HgBeTe2 (I-42d, No. 122) | HSE06 hybrid DFT | calculated minimum direct band gap 1.89 eV | calculated Eg (with SOC) 1.59 eV
InAl2Sb3 (Cc) | HSE06 hybrid DFT | calculated minimum direct band gap 1.62 eV | calculated Eg (with SOC) 1.39 eV
Cs3(P2O2F10)(PF6) (P-1), (1-20) surface | r2SCAN+rVV10 | surface energy γ 0.23 J/m2
(01-11)-oriented Si19As4 surface (P3m1, No. 156) | r2SCAN meta-GGA | surface energy γ 1.27 J/m2
Ir4Zn3Al (Im-3m, No. 229) | r2SCAN meta-GGA | formation energy -0.42 eV atom⁻¹
CuAu2NbTe4 (P-42m), temperature: 600, bands: hse06, carriers: electrons, doping: 19 | AMSET without the carriers' screening of phonons (r2SCAN's bands fitted to HSE06's, with spin-orbit coupling) | AMSET thermopower at n = 10¹⁹ cm⁻³ and T = 600 K -509 uV/K | peak n-type thermoelectric power factor S²σ at 600 K from AMSET 28.4 μW/(cm K²) | maximum n-type power factor along the best axis at 600 K (AMSET) 44.9 μW/(cm K²) | AMSET peak σS² along the most favourable axis divided by σS² along the least favourable axis at equal n-type doping and 600 K 2.2 | ZT at optimal n-type doping (T = 600 K, assumed κL) 1.08
chalcopyrite CdSnP2 (I-42d) | r2SCAN+rVV10 | average volume per atom 25.2 Å^3/atom
Mg2HgCdSe4 (I-42m, No. 121) | HSE06 hybrid DFT | calculated VBM–CBM gap 1.98 eV
SiB2O5 (P21, No. 4) | HSE06 hybrid DFT | net magnetization 0.00 μ_B/atom
RaSiO3 (P-1, No. 2), temperature: 300 | r2SCAN meta-GGA | maximum directional lattice thermal conductivity at 300 K from the Boltzmann transport equation with r2SCAN 0.96 W/(m K) | average lattice thermal conductivity κL at 300 K without isotope scattering (Boltzmann transport equation, r2SCAN) 0.77 W/(m K) | Γ_4ph/Γ_total of heat-carrying phonons at 300 K (r2SCAN, BTE) 12.9 % | phonon mean free path at 50% cumulative lattice thermal conductivity at 300 K (BTE, r2SCAN) 5.6 nm | κ_lat along the a axis at 300 K from the phonon Boltzmann equation in r2SCAN 0.73 W/(m K) | lattice thermal conductivity along the b axis at 300 K (BTE, r2SCAN) 0.70 W/(m K)
AgTaI6 (R-3), element: Ag | r2SCAN+rVV10, harmonic | lowest zone-center optical phonon frequency from r2SCAN (imaginary modes shown as negative) 27 cm-1 | highest optical phonon frequency at the Gamma point calculated with r2SCAN without LO/TO splitting 166 cm-1 | lowest phonon frequency at cell-doubling wave vectors from r2SCAN (negative values denote imaginary modes) 22 cm-1 | r2SCAN most negative phonon frequency (0 if no imaginary modes) 0 cm-1 | max. phonon freq. (r2SCAN) 182 cm-1 | r2SCAN phonon frequency averaged over all modes 84 cm-1
Mg2CoB6 (Pmma, No. 51) | DFT (PBEsol) | net magnetization 0.00 μ_B/atom